First-principles data

[r2SCAN+D3(BJ)-ATM] rhombohedral Lu5N4 [R-3m], at the lattice parameters of Sc5N4: N(E) within ~0.2 eV of EF = 0.274 states/eV per atom
[r2SCAN-L] ZrInZn2 [P4/mmm]: N(E) within ~0.2 eV of EF = 0.355 states/eV per atom
[AM05] Au2HgTe2 [Pmmn] (remark: doubtful): N(E) within ~0.2 eV of EF = 0.397 states/eV per atom
[HSE12s+SOC] orthorhombic MgSi [Cmcm]: N(E) within ~0.2 eV of EF = 0.319 states/eV per atom, average band velocity magnitude at EF = 7.909 10⁵ m/s
[MS2] Cu3Au-type TiIr3, biaxially strained by -1% in the (111) plane: N(E) within ~0.2 eV of EF = 0.630 states/eV per atom, average band velocity magnitude at EF = 4.965 10⁵ m/s, E_strain = 7.870 meV per atom, ⟨σ∥⟩ (tension positive) = -7.891 GPa
[LDA (VWN)] Pd5Ge [C2/m]: N(E) within ~0.2 eV of EF = 0.642 states/eV per atom
[optB86b-vdW] BaPdCdGa [R3m], +2% uniaxial strain along [0001]: N(E) within ~0.2 eV of EF = 0.636 states/eV per atom, average band velocity magnitude at EF = 4.703 10⁵ m/s
[r2SCAN+rVV10+SOC] trigonal Sn2SSe2Te [P3m1]: N(E) within ~0.2 eV of EF = 0.168 states/eV per atom